rhombohedral Mg3Hf2 [R-3m] was studied in r²SCAN+SOC (remark: doubtful: it includes the strain energy of another functional's geometry), where its energy of formation equals 0.03 eV/atom.
ZnMoF6 [R-3] was studied in r2SCAN meta-GGA, where its energy of formation equals -2.65 eV/atom.
rhombohedral ordered Sn0.1875Si0.3125Ge0.5 [R3m] was studied in DFT (PBEsol), where its energy of formation equals 0.07 eV/atom.
Within r²SCAN+D3(BJ), tetragonal Na3BrI2 [I4/mmm] (remark: doubtful: it includes the strain energy of another functional's geometry) is found to have an energy of formation of -1.77 eV/atom.
rhombohedral HfZr4Ti2N7 [R3m] was studied in DFT (PBEsol), where its energy of formation equals -1.89 eV/atom.
tetragonal BaBiS2F [P4/nmm] was studied in vdW-DF3-opt1 (remark: doubtful: it includes the strain energy of another functional's geometry), where its energy of formation equals -1.92 eV/atom.
rhombohedral Hf2Zr2Ti3N7 [R3m] was studied in SG4, where its energy of formation equals -1.85 eV/atom.
Within PET-OMat-S (machine-learned potential), Ba2ZnSb2 [Cmc21] is found to have an energy of formation of -0.82 eV/atom.
rhombohedral BaNiSn2 [R-3m] was studied in HSE06 hybrid DFT (remark: doubtful: it includes the strain energy of another functional's geometry), where its energy of formation equals -0.52 eV/atom.
hexagonal VAl5 [P6322] was studied in r²SCAN+D3(BJ), where its energy of formation equals -0.18 eV/atom.
Within r2SCAN meta-GGA, cubic MgRhSb [F-43m] is found to have an energy of formation of -0.57 eV/atom.
Within PET-OMat-S (machine-learned potential), orthorhombic Pb3CdSSe3 [Imm2] (remark: doubtful: it includes the strain energy of another functional's geometry) is found to have an energy of formation of -0.49 eV/atom.
Within r²SCAN-L, monoclinic Hf2TiS2Se4 [C2/m] (remark: doubtful: it includes the strain energy of another functional's geometry) is found to have an energy of formation of -1.49 eV/atom.
Cs2CdNiF6 [Fm-3m] was studied in r2SCAN meta-GGA (remark: not the ground state), where its energy of formation equals -2.65 eV/atom.
rhombohedral BaPdGe2 [R-3m] was studied in HSE06 hybrid DFT (remark: doubtful: it includes the strain energy of another functional's geometry), where its energy of formation equals -0.71 eV/atom.
orthorhombic In2Ga2AsSb3 [Amm2] was studied in r2SCAN meta-GGA, where its energy of formation equals -0.24 eV/atom.
trigonal Ba5Sr2Au2 [P-3m1] was studied in AM05 (remark: doubtful: it includes the strain energy of another functional's geometry), where its energy of formation equals -0.09 eV/atom.
Within DFT (PBEsol), orthorhombic Nb3WC4 [Fmm2] is found to have an energy of formation of -0.21 eV/atom.
hexagonal SrZn2 [P6/mmm] was studied in r2SCAN meta-GGA, where its energy of formation equals -0.25 eV/atom.
Ru5Pt4 [I4/mmm] was studied in DFT (PBEsol), where its energy of formation equals -0.02 eV/atom.
Within PET-MAD-S 1.6 (machine-learned potential), orthorhombic LiB6C [Amm2] is found to have an energy of formation of -0.30 eV/atom.
Within HSE06 hybrid DFT, monoclinic Be3HgMgZnTe6 [Cm] is found to have an energy of formation of -0.49 eV/atom.
trigonal CsMgTlCl6 [P312] was studied in PET-MAD-S 1.6+D3(BJ) (machine-learned potential), where its energy of formation equals -1.71 eV/atom.
Within r2SCAN meta-GGA, monoclinic Na2ScSbSe2S2 [P2/m] is found to have an energy of formation of -1.33 eV/atom.
Within DFT-LDA, Tl2SnF2Cl4 [C2/m] (remark: doubtful: it includes the strain energy of another functional's geometry) is found to have an energy of formation of -1.72 eV/atom.
monoclinic RuRhCoNi2 [Cm] was studied in r2SCAN meta-GGA, where its energy of formation equals 0.09 eV/atom.
Within WC, monoclinic Ag2Ga2SSe3 [C2] (remark: doubtful: it includes the strain energy of another functional's geometry) is found to have an energy of formation of -0.43 eV/atom.
monoclinic ordered Hf0.375Ti0.625Si [Pm] was studied in DFT (PBEsol), where its energy of formation equals -0.86 eV/atom.
Within PET-OMAD-S (machine-learned potential), rhombohedral Ag3Al [R-3m] is found to have an energy of formation of -0.04 eV/atom.
Within HSE06 hybrid DFT, hexagonal La2PdNiSb2 [P-6m2] (remark: doubtful: it includes the strain energy of another functional's geometry) is found to have an energy of formation of -1.22 eV/atom.
Within MS-PBEl, rhombohedral IrO3 [R-3c] (remark: doubtful: it includes the strain energy of another functional's geometry) is found to have an energy of formation of -0.34 eV/atom.
tetragonal NdScGe [I4/mmm] was studied in DFT (PBEsol), where its energy of formation equals -0.71 eV/atom.